First-principles data

Task: estimate the rev-vdW-DF2 result for subsurface nitrogen occupying an interstitial position in Al-terminated NiAl(100) (nitrogen overlayer of 4.5 atoms/nm² (3 per cell), most loosely bound atom at its most stable interstitial site within a depth of 2.15 Å, others left adsorbed).
Answer: ν_min(N) (lowest of 3 modes, fixed host) 387 cm^-1, wavenumber ν̃ of the second highest of three localised nitrogen vibrations in a static lattice 492 cm^-1 and ν_max(N) (highest of 3 modes, fixed host) 576 cm^-1

Q: What does rev-vdW-DF2 give for gaseous GaC8H20NO, the monomer of Ga2(C6H14NO)2(Me)4 (C6H14NO has SMILES CC(C)N([O-])C(C)C) (from the crystal with space group P-1, 1 formula unit per primitive cell, hypothetical packing copied from the Al analogue)?
A: The magnitude of the molecular dipole is 0.75 D and the lowest vibrational frequency in the harmonic approximation is 31 cm^-1.